{"formula": "wurtzite GaN", "case": "nickel in an interstitial position, charge state +2, 2 unpaired electrons", "xc": "hybrid DFT (HSE06)", "smallest eigenvalue of the on-site force-constant matrix of Ni [eV/Å²]": 10.7, "on-site force constant of Ni along the intermediate principal axis [eV/Å²]": 17.4, "on-site force constant of Ni along the stiffest direction [eV/Å²]": 17.4}
{"formula": "wurtzite AlN", "case": "nickel in an interstitial position, charge-neutral", "xc": "hybrid DFT (HSE06)", "smallest eigenvalue of the on-site force-constant matrix of Ni [eV/Å²]": 10.7, "on-site force constant of Ni along the intermediate principal axis [eV/Å²]": 15.8, "on-site force constant of Ni along the stiffest direction [eV/Å²]": 15.8}